Calculated properties

Zr$_6$RhGe$_2$ in P$\bar{6}$2m / r²SCAN / imaginary part of the interband dielectric function at 3 eV: 14 / imaginary part of the interband dielectric function at 5 eV: 11
W$_2$RuIr$_5$ in Amm2 / r²SCAN / imaginary part of the interband dielectric function at 3 eV: 37 / imaginary part of the interband dielectric function at 5 eV: 14
TiAuIn in P6$_3$/mmc / r²SCAN / imaginary part of the interband dielectric function at 0.5 eV: 35 / imaginary part of the interband dielectric function at 0.75 eV: 32 / imaginary part of the interband dielectric function at 1 eV: 26 / imaginary part of the interband dielectric function at 1.25 eV: 25 / imaginary part of the interband dielectric function at 1.5 eV: 23 / imaginary part of the interband dielectric function at 2 eV: 20
YNi$_4$In in F$\bar{4}$3m / r²SCAN / imaginary part of the interband dielectric function at 3 eV: 9.4 / imaginary part of the interband dielectric function at 5 eV: 9.8
La$_2$Pt$_3$Ga in Fmmm / r²SCAN / imaginary part of the interband dielectric function at 3 eV: 14 / imaginary part of the interband dielectric function at 5 eV: 7.4
Ba$_3$Au$_2$In$_4$ in C2/m / r²SCAN / imaginary part of the interband dielectric function at 3 eV: 12 / imaginary part of the interband dielectric function at 5 eV: 5.1
Sc6PdZn5 in Cmmm / r²SCAN / imaginary part of the interband dielectric function at 3 eV: 10 / imaginary part of the interband dielectric function at 5 eV: 8.4
Zr$_6$SnBi$_2$ in P$\bar{6}$2m / r²SCAN / imaginary part of the interband dielectric function at 3 eV: 14 / imaginary part of the interband dielectric function at 5 eV: 8.9